First-principles data

| Crystal | Symmetry | Case | Method | Remark | Formation energy [eV per atom] |
|---|---|---|---|---|---|
| MoTiCN | #160 | - | PW91 | doubtful: it includes the strain energy of another functional's geometry | -0.91 |
| Zr5Hf3N8 | #187 | ordering with P-6m2 symmetry, 38% of pairs unlike | DFT (PBEsol) | doubtful: it includes the strain energy of another functional's geometry | -2.13 |
| Li2IBr | #123 | - | r2SCAN meta-GGA | - | -1.64 |
| MoW3GeSi7 | #25 | - | DFT (PBEsol) | - | -0.43 |
| CrB4 | #71 | - | PET-OMat-S (machine-learned potential) | - | -0.28 |
| TaScO4 | #115 | - | DFT (PBEsol) | - | -3.17 |
| monoclinic CoGe | #12 | - | r2SCAN meta-GGA | doubtful: it includes the strain energy of another functional's geometry | -0.05 |
| TiZrPb2O6 | #25 | - | DFT-LDA | - | -2.69 |